Simulation summary

| Compound | Symmetry | Theory | ε1 at 633 nm | Imaginary relative permittivity (2nk) at 633 nm |
|---|---|---|---|---|
| Cu₆Ca₂Sr | P6/mmm, #191 | r2SCAN meta-GGA | -5.6 | 9.3 |
| La2PdGa4Al3 | P-4m2 | r2SCAN meta-GGA | -10 | 32 |
| Hf4Cu2AsP | Pm | r2SCAN meta-GGA | 5.0 | 14 |
| CaNiCu11 | C2/m | r2SCAN meta-GGA | -10 | 14 |
| Ir₂UGe₂ | P4/nmm, #129 | r2SCAN meta-GGA | 0.83 | 18 |
| delta-In₃Cu₇ | - | r2SCAN meta-GGA | -11 | 26 |
| ZnPt₂Fe | I4/mmm, #139 | r2SCAN meta-GGA | 3.4 | 25 |
| Ba2Pt6SnP | C2/m | r2SCAN meta-GGA | 0.83 | 19 |
| Pd15Ga4Bi | P4/mmm | r2SCAN meta-GGA | -5.0 | 32 |
| La₆Si₂PBr₃ | C2/m, #12 | r²SCAN+rVV10 | 3.8 | 4.9 |
| Ga₃Au₂La₂ | C2/m, #12 | r2SCAN meta-GGA | -3.9 | 22 |
| germanium arsenide | R3m, #160 | r²SCAN+rVV10 | 18 | 1.6 |